Ir₇Ta [#225], neutral Ir monovacancy (next to 10 Ir and 2 Ta), 32-atom simulation cell / DFT (r2SCAN) / mean outward shift of the defect site's first shell of neighbours -0.024 Å / largest shift of a host atom 0.085 Å
BiNa₃ [#165], Ge replacing Bi, site fraction 1/6 / r2SCAN+D3(BJ)-ATM (remark: doubtful: differences from other cells or methods may come from unequal k-meshes, smearings or other settings) / largest spin moment on one atom 0.378 μB
TiHfN₂ [#194], neutral Hf monovacancy, 32-atom simulation cell / LAK / density of states within about 0.4 eV of the Fermi level 0.303 states/eV per atom
Y5AsSb4 [I4/mmm] / DFT (r2SCAN) / lattice constant a 4.343 Å / lattice constant c 30.65 Å / density 5.781 g/cm³ / mean distance to the nearest neighbour 3.014 Å / shortest distance between two atoms 2.911 Å
ZnCdMg₂O₄ [#8], (010) surface, t_film = 8.3 Å / DFT (PBEsol) / electron affinity 4.06 eV
La4AgZn3 [P4/mmm], Y substituting for La (next to 4 Ag, 6 La and 4 Zn), 1 in 16 / DFT-LDA / density of states within about 0.4 eV of the Fermi level 0.949 states/eV per atom
IrTaSi [#62], (001) surface, t_film = 3.6 Å / hybrid DFT (HSE06) / computed band gap 0.00 eV
PdPt₄Ru [#123] / hybrid DFT (HSE06) / density of states within about 0.2 eV of the Fermi level 0.960 states/eV per atom
Ti₄SiC₂As [#187], (11-20) surface, t_film = 4.6 Å / DFT (PBEsol) / surface energy 2.47 J/m²
ZnAuMgBa [#160] / hybrid DFT (HSE06) (remark: doubtful: it includes the strain energy of another functional's geometry) / formation energy -0.43 eV per atom
ZnPd₉Nb₂ [#123], neutral Nb monovacancy, 24-atom simulation cell / r2SCAN+D3(BJ) / density of states within about 0.4 eV of the Fermi level 0.629 states/eV per atom
Ir₂Ba₄O₉ [#164] / DFT-LDA (remark: doubtful: it includes the strain energy of another functional's geometry) / formation energy -2.31 eV per atom